Crystal  Symmetry  Method  Result
MnSbF$_4$  I4$_1$/amd  r2SCAN+U  ab-plane hole mass 1.3 m_e; hole effective mass along the c axis 0.36 m_e
AgBiOS  P4/nmm  DFT (r2SCAN)  ab-plane hole mass 0.52 m_e; hole effective mass along the c axis 1.2 m_e
CsBr$_2$F$_7$  P2$_1$/c  DFT (r2SCAN)  hole eff. mass (b direction) 15 m_e; m* of holes at 7° from the c-axis 15 m_e; hole effective mass at 7 degrees from the direction perpendicular to the bc plane 42 m_e
FrPbCl$_3$  P4/mbm  r2SCAN+rVV10  ab-plane hole mass 0.28 m_e; hole effective mass along the c axis 0.25 m_e
Ba$_3$MnS$_5$  I4/mcm  r2SCAN+rVV10  ab-plane hole mass 5.0 m_e; hole effective mass along the c axis 0.94 m_e
C$_{12}$H$_{12}$O$_3$SeW  P-1  r2SCAN+rVV10  hole effective mass at 8° from [01−1] 45 m_e
Mn(BH4)2  I41/acd  DFT (r2SCAN)  ab-plane hole mass 7.8 m_e; hole effective mass along the c axis 6.3 m_e
C$_{28}$H$_{22}$Cl$_2$N$_2$  P-1  r2SCAN+rVV10  hole effective mass at 18° from the a axis 3.3 m_e; hole effective mass m$_h$* at 18° from the b* axis 7.6 m_e; m* of holes at 4° from the c-axis 26 m_e
C$_{16}$H$_{34}$Cu$_2$N$_8$O$_2$PtS$_4$  P-1  r2SCAN+rVV10  hole effective mass at 5° from [1−10] 8.2 m_e; m* of holes at 7° from the c-axis 21 m_e
RaPbCl$_4$  P4/mmm  r2SCAN+rVV10  ab-plane hole mass 1.4 m_e; hole effective mass along the c axis 2.2 m_e
CsNiThSe3  P-1  r2SCAN+rVV10  hole effective mass at 2° from the a axis 3.7 m_e; effective mass of holes at 17° to the ab-plane normal 12 m_e
Ho$_3$GaS$_6$  Cmc2$_1$  DFT (r2SCAN)  hole mass along the a-axis 0.37 m_e; hole effective mass along the c axis 0.90 m_e; hole eff. mass (b direction) 32 m_e